{"compound": "clean Cu(111) surface", "system": "surface Cu atom (bonded to H and 9 Cu, and to Si of the adsorbate; 0.1 Å above the adsorbate-free surface's top heavy atom) beside the adsorbed product of the step SiH3* → SiH2* + H* (earlier: SiH4 dissociates at its bond to H), coverage 1.14 per nm²", "method": "RPBE ΔSCF on r2SCAN+rVV10 geometries", "remark": "its lab check passed, but had no case like this; the product may have lower forms", "BE(Cu 2p3/2) relative to the Fermi edge with single-line experimental calibration [eV]": 933.03, "ΔEB(Cu 2p3/2) relative to the substrate line [eV]": 0.22}